Simulation summary

* Nd(NO$_{3}$)(SO$_{4}$)·3H$_{2}$O (space group No. 11): r2SCAN+rVV10 mean electron mass 5.70 m_e
* Zr$_{3}$MnGa$_{3}$ (space group No. 12): DFT-r2SCAN volume 18.6 Å³/atom
* vanadium ditelluride (space group No. 160): r2SCAN+rVV10 largest spin moment within a sphere 1.23 μB
* YV$_{2}$Si$_{2}$ (space group No. 139): DFT-r2SCAN resistivity times mean free path along worst axis 82.5 ×10⁻¹⁶ Ω m²
* Am$_{2}$AtBr$_{3}$ (space group No. 186): r2SCAN+rVV10 magnetisation 0.73 T
* W$_{3}$Mo$_{5}$ (space group No. 229): DFT-r2SCAN nearest neighbours (Mo–Mo) 2.73 Å, nearest neighbours (W–Mo) 2.73 Å
* monoclinic Sr3Sm2PuN6 (space group C2/m): DFT-HSE06 (remark: 4f levels left out) calculated band gap 1.35 eV
* BaPd3Si2 (space group P6/mmm): DFT-r2SCAN states at the Fermi level 0.59 per eV per atom
* GaSiPS (space group No. 156): r2SCAN+rVV10 mean Bader basin volume (Ga) 14.6 Å³, mean Bader basin volume (Si) 12.8 Å³, mean Bader basin volume (P) 30.2 Å³, mean Bader basin volume (S) 27.4 Å³
* RaYF$_{5}$ (space group No. 15): DFT-r2SCAN mean Bader basin volume (Ra) 26.6 Å³, mean Bader basin volume (Y) 11.8 Å³, mean Bader basin volume (F) 14.3 Å³
* Ta3Mn2 (space group P4/mmm): DFT-r2SCAN plasma frequency 4.21 eV, rms Fermi velocity 5.48 ×10⁵ m/s, resistivity times mean free path 15.8 ×10⁻¹⁶ Ω m², lowest plasma frequency 3.08 eV, highest plasma frequency 4.67 eV, resistivity times mean free path along best axis 13.0 ×10⁻¹⁶ Ω m²
* Ta$_{5}$VSb$_{2}$ (space group No. 115): DFT-r2SCAN quadrupole coupling size (Sb) 28.8 MHz, highest NQR line (Sb) 7.69 MHz
* YMgRh$_{2}$ (space group No. 123): DFT-r2SCAN states at the Fermi level per eV per atom of its element (Y 4d) 0.23, states at the Fermi level per eV per atom of its element (Rh 4d) 0.37
* La$_{3}$N$_{2}$ (space group No. 164): r2SCAN+rVV10 bulk modulus 62 GPa
* ZnPdP$_{2}$O$_{7}$ (space group No. 74): DFT-r2SCAN electron density of states mass 4.8 m_e, effective density of conduction states at 300 K 2.6e+20 per cm³, distance to the next conduction band 0.34 eV, hole mass 0.85 m_e, hole density of states mass 3.0 m_e, effective density of valence states at 300 K 1.3e+20 per cm³
* Li$_{2}$NiSn(PO$_{4}$)$_{2}$ (space group No. 11): r2SCAN+U net moment 0.00 μB/atom
* YInSnCl$_{6}$ (space group No. 149): r2SCAN+rVV10 electrons per atom (filled shells, Sn 5p) 1.3, electrons per atom (filled shells, Cl 3p) 5.4, band centre from the valence band top (filled shells, Cl 3p) -2.97 eV
* Cs$_{2}$Y$_{2}$NpSe$_{6}$ (space group No. 12): r2SCAN+rVV10 mean Bader charge (Cs) 0.80 e, mean Bader charge (Y) 1.97 e, mean Bader charge (Np) 1.92 e, mean Bader charge (Se) -1.24 e
* MgAu$_{8}$In$_{2}$ (space group No. 12): DFT-r2SCAN unscreened plasma energy of free electrons 6.50 eV, least unscreened plasma energy over polarisations 5.75 eV, plasmonic quality −ε1/ε2 at 633 nm 1.3, sunlight absorbed by an opaque piece 22 %, daylight through a 10 nm film 27 %, width of hyperbolic range 0.00 eV
* CaEu$_{2}$NbO$_{6}$ (space group No. 14): DFT-r2SCAN mean Bader charge (Ca) 1.56 e, mean Bader charge (Eu) 1.87 e, mean Bader charge (Nb) 2.85 e, mean Bader charge (O) -1.36 e
* La$_{6}$MgAg$_{5}$ (space group No. 71): DFT-r2SCAN width of hyperbolic range 0.00 eV, mean interband ε2 from 800 to 2500 nm 29
* Ti$_{2}$VFe$_{5}$B$_{2}$ (space group No. 127): DFT-r2SCAN electrons per atom (filled shells, Ti 3d) 2.9, band centre from the Fermi level (filled shells, Ti 3d) -2.11 eV, electrons per atom (filled shells, V 3d) 3.9, band centre from the Fermi level (filled shells, V 3d) -2.35 eV, electrons per atom (filled shells, Fe 3d) 6.9, band centre from the Fermi level (filled shells, Fe 3d) -1.92 eV
* double perovskite NaBa$_{2}$OsO$_{6}$: DFT-r2SCAN elastic constant (C11) 162 GPa, elastic constant (C12) 60.3 GPa, elastic constant (C44) 48.5 GPa
* Cu$_{9}$Al$_{2}$Ge (space group No. 123): DFT-r2SCAN states at the Fermi level 0.27 per eV per atom